DFT results

Q: What does LAK on r2SCAN geometries give for an In atom (bonded to 6 O; 3.23 Å from the defect) at interstitial H (charge -1; as H on metal; nearest metals In at 1.9 Å, In at 2.0 Å, In at 2.2 Å, In at 3.2 Å and Zn at 3.3 Å) in amorphous In-Zn oxide (In:Zn = 5:1) (remark: such values missed their lab check, which had only other elements; a learned potential made the glass; usually not the lowest form at this charge)?
A: The ¹¹⁵In C_Q is -330 MHz.

Task: estimate the PBEsol ΔSCF on r2SCAN+rVV10 geometries result for a Cl atom (bonded to 3 Ru of the surface) of reacted SiMe3Cl (split into C3H9Si (on Ru) and Cl (on Ru)) on bare Ru(0001) (coverage 0.99 per nm²) (remark: its lab check passed, but had no case like this; other products may be lower).
Answer: Cl 2p3/2 BE (vs. EF, one-point calibration to experiment) 199.04 eV

Q: What does ωB97M-V with measured sublimation enthalpies and rev-vdW-DF2's formation energy of the solid give for the reaction Cu(acac)2(g) + 28/9 Al(CH3)3(g) → CuAl2(s) + 10/9 Al(acac)(CH3)2(g) + 8/9 CH2CCHCCH(g) + 16/9 CO(g) + 4/3 H2(g) + 16/3 CH4(g) (acac: acetylacetonate) (remark: this method missed its lab check)?
A: The ΔHr at 298 K is -0.45 eV.

Task: estimate the r2SCAN+rVV10 on rescaled rev-vdW-DF2 geometries result for the As_Mo defect 2.4 Å beneath the Si-terminated (110) surface of Mo3Si (remark: the same calculation in rev-vdW-DF2 missed its lab check on pure metals).
Answer: substitution energy E_sub with AsH3 gas minus 3/2 H2 as the As reservoir and solid Mo as the Mo reservoir 1.42 eV and E_segr from a like site at 4.1 Å depth to this site (negative if exothermic) 0.10 eV

Task: estimate the RPBE//r2SCAN+rVV10 result for the reaction N-H* + SiH2I2 → N-SiH2I* + HI (first ligand exchange) on β-phase Si3N4(0001) with surface group densities of 6.0 nm⁻² (NH2) and 6.0 nm⁻² (NH) (1.50 nm² cell) (remark: not checked against measurements).
Answer: adsorption energy before reaction (negative if bound) 0.53 eV, net reaction energy including product desorption, from separated reactants to separated products 0.34 eV, reaction energy ΔE, separated reactants → adsorbed products (before desorption) 0.28 eV and desorption energy E_des (gaseous product) 0.06 eV

Q: What does optB88-vdW//rev-vdW-DF2 give for the reaction Al(iPr-amd)I* → AlI* + iPr-amd* on Al/Ni-terminated NiAl(110) (iPr-amd: N,N'-diisopropylacetamidinate) (remark: this method puts whole depositions too far uphill; a bond is so stretched that an adsorbate may be little more than its pieces)?
A: The ΔrE for separately adsorbed species is 0.67 eV.

Q: What does rev-vdW-DF2//r2SCAN+rVV10 give for bis(ethylcyclopentadienyl)ruthenium adsorbed on a full inhibitor layer of HCOOH (bound by HCOOH + OH* → CHO2* + H2O; 4.1 per nm²) on a-SiO2 with an OH site density of 4.1 sites/nm² (1.45 nm² cell) (remark: not checked against measurements; one patch of a glass that a learned potential made; the slab has a lower form)?
A: The energy of molecular adsorption, with negative values meaning bound is -0.72 eV.

Task: estimate the r2SCAN-D4//PBE0-D3(BJ) result for the gas-phase reaction LaCl2(OMe) → LaCl2 + OMe (remark: not checked against measurements).
Answer: BDE at 298 K 466.4 kJ/mol

Q: What does LC-ωPBE-D3(BJ)/SMD//B3LYP-D4 with no outer waters give for the aqueous conversion of [Zr(C2H5NO2)(OH)2(H2O)4]²⁺ (distorted dodecahedral, singlet, ligand bound by 2 carboxyl O, protonated at amine N) to [Zr(C2H5NO2)(OH)2(H2O)3]²⁺ (octahedral, singlet, ligand bound by 1 carboxyl O, protonated at amine N) (balanced by liquid water; ligand, in any protonation state: glycinate) (remark: not checked against measurements)?
A: The standard free energy change ΔG° at 25 °C is -6.4 kJ/mol.

Task: estimate the r2SCAN result for rhombohedral (R3m) InGaZnO4 in which 6.25% of the In is replaced by Hf ([Hf] = 7.7×10²⁰ cm⁻³) (crystal with Ga and Zn in separate layers, periodic array of neutral dopants, at the undoped r2SCAN lattice, site symmetry 3m) (remark: not checked against measurements; another form is close in energy, and other methods may prefer it).
Answer: avg. NN bond length at the Hf atom 2.103 Å, d_min(Hf–NN) 2.103 Å, maximum nearest-neighbour distance of Hf 2.104 Å, shift of Hf away from its nominal lattice site 0.07 Å, mean radius R1 of the replaced atom's first coordination shell in the dopant-free host 2.188 Å and mean linear eigenstrain of the cell 0.093 %

Task: estimate the r2SCAN with semicore states result for an O atom (bonded to 3 Ga at 1.85 to 1.89 Å) in amorphous In-Ga mixed oxide with a molar In-to-Ga ratio of 1:5 (defect-free, quenched sample 2) (remark: such values missed their lab check; a learned potential made the glass).
Answer: C_Q(¹⁷O) 4.54 MHz

Task: estimate the ωB97X-D3(BJ) result for the reaction of ScCl3 with HCOOH to form Sc(HCOO)Cl2 and HCl in the gas phase.
Answer: entropy of activation at 298 K with respect to the free reactants (singlet channel, 1 bar standard state) -160.9 J/(mol K) and ΔE_ZPE (singlet TS minus separated reactants) -7.9 kJ/mol